Computed values

orthorhombic WP2, -1.2% (001) biaxial strain / PBE / maximum distance from W to its first-shell neighbors: 2.501 angstrom / out-of-plane strain ε⊥ for the (001) orientation: 0.859 %
WMoP2As2 (space group Cm), under uniaxial strain of -1% in the [001] direction / PBEsol / maximum distance from W to its first-shell neighbors: 2.581 angstrom / average transverse strain: 0.261 %
ordered WS1.25Te0.75 (space group Pm), external pressure of 3 GPa / PBE+D3(BJ) / maximum distance from W to its first-shell neighbors: 2.709 angstrom / volumetric change: -4.766 %
TaW3S8 (space group Pmm2), +2% (010) biaxial strain / r2SCAN+D3(BJ) / maximum distance from W to its first-shell neighbors: 2.429 angstrom / out-of-plane strain ε⊥ for the (010) orientation: -0.598 %
ordered W0.6Mo0.4 (space group Fmmm), +2% (001) biaxial strain / PBEsol / maximum distance from W to its first-shell neighbors: 2.779 angstrom / out-of-plane strain ε⊥ for the (001) orientation: -1.689 %
W2Mo (space group Fmmm), under uniaxial strain of +0.75% in the [010] direction / r2SCAN / maximum distance from W to its first-shell neighbors: 2.753 angstrom / average transverse strain: -0.204 %
Ta2WC3 (space group C2/m), at 10 GPa / PBEsol / maximum distance from W to its first-shell neighbors: 2.175 angstrom / volumetric change: -2.617 %